Computed values

DFT-HSE06 predicts that triclinic yttrium copper phosphide YCu3P2 [No. 2] has a density of states N(E) averaged over approximately E_F ± 0.4 eV of 0.180 states/eV per atom.

DFT-r2SCAN predicts that a neutral H interstitial in Zr2IrNi3Si4 [P-4m2] (40-atom cell) has a density of states N(E) averaged over approximately E_F ± 0.4 eV of 0.391 states/eV per atom.

DFT-r2SCAN gives tetragonal Ba2SbTe5 [No. 107] a density of states N(E) averaged over approximately E_F ± 0.4 eV of 0.230 states/eV per atom.

BEEF-vdW gives Ti6N5 [C2/m] a density of states N(E) averaged over approximately E_F ± 0.4 eV of 0.431 states/eV per atom.

DFT-HSE06 predicts that an Ag substitutional on Au (next to 9 Au and 1 In) in tetragonal Au5In intermetallic [No. 123] (1/20 substitution) has a density of states N(E) averaged over approximately E_F ± 0.4 eV of 0.275 states/eV per atom.

DFT-PBEsol predicts that tetragonal YPt9Ga2 intermetallic [No. 123] has a density of states N(E) averaged over approximately E_F ± 0.4 eV of 0.560 states/eV per atom.

DFT-r2SCAN predicts that As substituting for Ni (11-fold site) in Ni2Ge [P63/mmc] (1 in 24) has a density of states N(E) averaged over approximately E_F ± 0.4 eV of 0.499 states/eV per atom.

DFT-r2SCAN predicts that neutral Sc on the Te site in hexagonal Sc10Ge3Te3 [No. 189] (32-atom simulation cell) has a density of states N(E) averaged over approximately E_F ± 0.4 eV of 0.835 states/eV per atom.

vdW-DF2 predicts that neutral Mg on the Zn site (site 2 of 4) in trigonal Mg3Zn8Sn intermetallic [No. 156] (36-atom simulation cell) has a density of states N(E) averaged over approximately E_F ± 0.4 eV of 0.311 states/eV per atom.

DFT-HSE06 predicts that IrGe2 [C2/m] (remark: doubtful) has a density of states N(E) averaged over approximately E_F ± 0.4 eV of 0.265 states/eV per atom.

AM05 gives hexagonal calcium platinum arsenide CaPtAs [No. 187] (remark: doubtful) a density of states N(E) averaged over approximately E_F ± 0.4 eV of 0.419 states/eV per atom.

DFT-r2SCAN gives a Ta substitutional on Ir in D019 WIr3 (1/18 substitution) a density of states N(E) averaged over approximately E_F ± 0.4 eV of 0.570 states/eV per atom.

BLYP gives a Cu substitutional on Pd in cubic MgPdNiIn intermetallic [No. 216] (Cu doping level: 25%) a density of states N(E) averaged over approximately E_F ± 0.4 eV of 0.501 states/eV per atom.

DFT-HSE06 gives a Pt substitutional on Rh in orthorhombic scandium rhodium silicide ScRhSi3 [No. 65] (Pt doping level: 25%) a density of states N(E) averaged over approximately E_F ± 0.4 eV of 0.278 states/eV per atom.

HISS predicts that Nb substituting for Ti in Ti2GaN [P63/mmc] (1 in 16) has a density of states N(E) averaged over approximately E_F ± 0.4 eV of 0.291 states/eV per atom.

r2SCAN+SOC gives Ba3Rh3CuIr2Sn6 [F222] a density of states N(E) averaged over approximately E_F ± 0.4 eV of 0.499 states/eV per atom.

DFT-r2SCAN predicts that a neutral Te self-interstitial in hexagonal yttrium telluride Y8Te [No. 189] (27-atom simulation cell) has a density of states N(E) averaged over approximately E_F ± 0.4 eV of 1.076 states/eV per atom.

r2SCAN+SOC predicts that neutral In on the Sb site in monoclinic In2B2As3Sb [No. 8] (48-atom simulation cell) has a density of states N(E) averaged over approximately E_F ± 0.4 eV of 0.128 states/eV per atom.

DFT-PBEsol predicts that an In substitutional on Al in tetragonal MoCo3Al2 intermetallic [No. 123] (In doping level: 12.5%) has a density of states N(E) averaged over approximately E_F ± 0.4 eV of 0.627 states/eV per atom.

DFT-r2SCAN predicts that a Si substitutional on As (9-fold site) in hexagonal calcium rhodium arsenide CaRh6As4 [No. 187] (1/12 substitution) has a density of states N(E) averaged over approximately E_F ± 0.4 eV of 0.441 states/eV per atom.

OFR2 gives orthorhombic SnSi3CGe3 [No. 25] a density of states N(E) averaged over approximately E_F ± 0.4 eV of 0.142 states/eV per atom.

DFT (LDA) predicts that a Zn substitutional on Fe (site 3 of 4) in tetragonal Fe7Co5Pd2 intermetallic [No. 123] (Zn doping level: 14.3%) (remark: doubtful) has a density of states N(E) averaged over approximately E_F ± 0.4 eV of 1.395 states/eV per atom, a spin polarization near E_F of -26.38 %, a net magnetic moment of the simulation cell (spin only) of 16.45 Bohr magnetons and a largest local spin magnetic moment μ_spin of 2.771 Bohr magnetons.

DFT-r2SCAN gives a Mn substitutional on Ni in tetragonal Mo2RuNi intermetallic [No. 123] (1/8 substitution) a density of states N(E) averaged over approximately E_F ± 0.4 eV of 0.686 states/eV per atom, a spin polarization near E_F of -7.17 %, a net magnetic moment of the simulation cell (spin only) of 3.321 Bohr magnetons and a largest local spin magnetic moment μ_spin of 3.284 Bohr magnetons.

vdW-DF3-opt1 gives orthorhombic PtSi [Pnma] a density of states N(E) averaged over approximately E_F ± 0.4 eV of 0.241 states/eV per atom.

HSE06+D3(BJ) gives Sb substituting for S (site 6 of 6) in TaWS3Se [Pm] (1 in 12) (remark: doubtful: the cells may differ in a second way, such as a distortion that only some of them made, so their differences needn't come from the stated change) a density of states N(E) averaged over approximately E_F ± 0.4 eV of 0.276 states/eV per atom.

AM05 predicts that cubic Ti4Nb4Mo4CoCu3 [No. 215] has a density of states N(E) averaged over approximately E_F ± 0.4 eV of 0.905 states/eV per atom, a spin polarization near E_F of -0.77 % and a largest local spin magnetic moment μ_spin of 0.638 Bohr magnetons.

DFT-HSE06 gives a neutral In vacancy (site 1 of 3) in Y2AuIn8 [P4/mmm] (33-atom cell) a density of states N(E) averaged over approximately E_F ± 0.4 eV of 0.344 states/eV per atom.

DFT-PBEsol gives a neutral Ru-site vacancy in cubic RuIr3 intermetallic [No. 221] (32-atom simulation cell) a density of states N(E) averaged over approximately E_F ± 0.4 eV of 0.877 states/eV per atom.

DFT (LDA) predicts that Al substituting for Co in orthorhombic CoSe2 [Pnnm] (1 in 8) has a density of states N(E) averaged over approximately E_F ± 0.4 eV of 0.691 states/eV per atom.

DFT-r2SCAN gives Ta5MoIr6 [Cm] (middle pair) a density of states N(E) averaged over approximately E_F ± 0.4 eV of 0.669 states/eV per atom.

BEEF-vdW gives a Ge substitutional on Al in cubic WCrFeAl intermetallic [No. 216] (1/8 substitution) a density of states N(E) averaged over approximately E_F ± 0.4 eV of 0.934 states/eV per atom, a spin polarization near E_F of -45.19 %, a net magnetic moment of the simulation cell (spin only) of 6.727 Bohr magnetons and a largest local spin magnetic moment μ_spin of 0.732 Bohr magnetons.

r2SCAN+SOC gives Hf substituting for Ta (next to 12 Co, 1 Ta and 3 W) in Ta3WCo8 [P3m1] (1 in 9) a density of states N(E) averaged over approximately E_F ± 0.4 eV of 1.358 states/eV per atom.